MACE-MPA-0 (machine-learned potential) gives Mg4ZnCdO6 in C2/m a mean atomic volume of 10.4 Å3/atom.

WC predicts that CaMg<sub>2</sub>WO<sub>6</sub> in #146 has a mean atomic volume of 11.5 Å3/atom.